Computed values

* MoGeSi (space group Pnma), +1.2% (001) biaxial strain: PBEsol cell parameter a 6.274 Å, cell parameter along the b axis 3.405 Å, cell length c 8.441 Å, density 7.245 g/cm3, avg. NN distance r_NN 2.543 Å, minimum first-shell distance around Ge 2.513 Å
* MnFeAl2Sn2 (space group P-4m2), -3.6% (001) biaxial strain: PBEsol cell parameter a 3.932 Å, cell length c 6.115 Å, density 7.066 g/cm3, avg. NN distance r_NN 2.555 Å, minimum first-shell distance around Sn 2.684 Å, longest Sn bond length in the first coordination shell 3.357 Å